Computed values

| formula | case | functional | remark | ⟨M–Cl⟩ bond length of 2-coordinated Cl at the higher-vacuum-level termination [angstrom] | average partial charge (Bader) of Cl with cation coordination number 2 at the higher-vacuum-level termination [e] | ⟨M–O⟩ bond length of 2-coordinated O at the higher-vacuum-level termination [angstrom] | average partial charge (Bader) of O with cation coordination number 2 at the higher-vacuum-level termination [e] | ⟨M–O⟩ bond length of 3-coordinated O at the higher-vacuum-level termination [angstrom] | average partial charge (Bader) of O with cation coordination number 3 at the higher-vacuum-level termination [e] |
|---|---|---|---|---|---|---|---|---|---|
| substrate-free Hf₀.₅Zr₀.₅O₂ film 6 cation layers thick, cut parallel to the (010) plane of the monoclinic P21/c crystal | Hf and Zr in alternate planes, with 1 × (O replaced by 2 Cl) on each face per 27 Å² cell | r²SCAN+rVV10 | not checked against measurements | 2.57 | -0.64 | 1.93 | -1.15 | 2.08 | -1.31 |